Crystal	Space group	Case	measured	Theory	Remark	Result
trigonal BaPt₃Sb₂	P3̄m1, #164	-	-	r²SCAN	-	calculated bandgap energy 0.00 eV
inverse spinel CuGa₂O₄	Imma, #74	-	CuGa2O4 (spinel, Fd-3m): density 6.17 g/cm³ (X-ray density)	r²SCAN+U+rVV10	-	density ρ 6.26 g/cm^3; formation energy with respect to competing phases 12 meV/atom
tetragonal TaMnGa₄Al₂	P4̄m2, #115	-	-	r²SCAN	-	net magnetic moment μ 0.00 μB/atom
MgPdWO6	P312	-	-	r²SCAN	-	net magnetic moment μ 0.00 μB/atom
Pb3Ir4O14	R-3m	(0001) surface	-	r²SCAN	-	surface energy 1.22 J/m^2
tetragonal Ti₆Ni₁₇Ge₄Si₃	I4mm, #107	-	-	r²SCAN	-	E_form -0.58 eV atom⁻¹
Sr2PtGe3	Pmm2	-	-	r²SCAN	-	E_form -0.80 eV atom⁻¹
tetragonal Rb₂NaTmF₆	I4/m, #87	-	-	r²SCAN	-	volume 16.8 Å3/atom
orthorhombic CaTa₂O₄	Cmcm, #63	(111)-oriented surface	-	r²SCAN	-	surface energy 0.59 J/m^2
SrAu4Zn2	I4/mmm	(110) surface	-	r²SCAN	-	surface energy 0.72 J/m^2
monoclinic Ag₃Zn₂TaO₆	C2/m, #12	-	-	HSE	-	calculated bandgap energy 2.61 eV
BeSiAs2	Pna21	-	-	r²SCAN+rVV10	-	volume 18.8 Å3/atom
orthorhombic Ta₁₅C₁₃	Immm, #71	(001)-oriented surface	-	GGA-PBEsol	-	WF 3.42 eV
trigonal PdTi₄Te₈	P3̄m1, #164	-	-	r²SCAN	the magnetic order is undecided	largest site-resolved magnetic moment 0.35 Bohr magnetons; saturation magnetisation μ_0M_s 0.00 T; magnitude of the spin polarization at the Fermi level 0.00 %; ferromagnetic stabilization energy relative to the lowest competing magnetic order -3.8 meV per magnetic atom
CuCl2	Pnnm	(110) surface	-	r²SCAN+rVV10	-	semilocal ionization energy 7.35 eV; semilocal electron affinity χ = E_vac − E_C 6.25 eV
rhombohedral Ca₄TiSn₃O₁₂	R3c, #161	-	-	r²SCAN	-	volume 12.3 Å3/atom
NbMoN3	Cmcm	(131) surface	-	r²SCAN	-	surface energy 1.44 J/m^2
orthorhombic LiP₃	Pmn2₁, #31	-	-	r²SCAN+rVV10	-	volume 19.2 Å3/atom
monoclinic Cu₃ZnTi₂₄Se₄₈I	Pm, #6	-	-	r²SCAN+rVV10	-	E_form -1.21 eV atom⁻¹
orthorhombic Co₂AlB₂	Pmmm, #47	(014)-oriented surface	-	RPBE	-	adsorption energy of atomic hydrogen at the GGA-RPBE level -0.40 eV; adsorption energy of atomic nitrogen at the GGA-RPBE level -0.27 eV; DFT-RPBE ΔΔE_ads(H − N) -0.13 eV
Sc3Ti13C8	Pm-3m	-	-	r²SCAN	-	E_form -0.67 eV atom⁻¹
cubic Ba₂₆LuO₂₆N	Fm3̄m, #225	-	-	r²SCAN0	-	volume 20.7 Å3/atom
tetragonal HfZr₂Ge	P4₂/n, #86	(111)-oriented surface	-	GGA-PBEsol	-	WF 3.94 eV
orthorhombic YBi₂Cu₃O₃Se₃	Pmmn, #59	(201)-oriented surface	-	r²SCAN	-	surface energy 0.56 J/m^2
triclinic Mg₁₅AlGe₁₆CSb₃₁	P1, #1	-	-	HSEsol	-	net magnetic moment μ 0.00 μB/atom
rhombohedral MgCd₂As₆O₁₈	R3̄m, #166	-	-	r²SCAN+rVV10	-	rigidity modulus 75 GPa; modulus of elasticity in tension 195 GPa
rhombohedral RbHfON	R3m, #160	-	-	r²SCAN+rVV10	-	volume 15.3 Å3/atom
trigonal GaSn₃I₅Cl₄	P3̄, #147	-	-	r²SCAN	-	volume 39.1 Å3/atom
Li7Ag2As3	P63cm	-	-	r²SCAN+rVV10	-	bulk modulus K 43 GPa
orthorhombic K₂WO(O₂)F₄	Cmc2₁, #36	-	-	r²SCAN+rVV10	-	rigidity modulus 8 GPa; modulus of elasticity in tension 22 GPa
TbNi4B	P6/mmm	(10-11) surface, no spin	-	r²SCAN	-	surface energy 2.16 J/m^2
cubic Ta	P4₁32, #213	-	Ta (Im-3m): shear modulus 69 GPa (annealed), Young's modulus 188 GPa (polycrystal, powder metallurgy, read from smoothed curve)	r²SCAN	-	rigidity modulus 16 GPa; modulus of elasticity in tension 46 GPa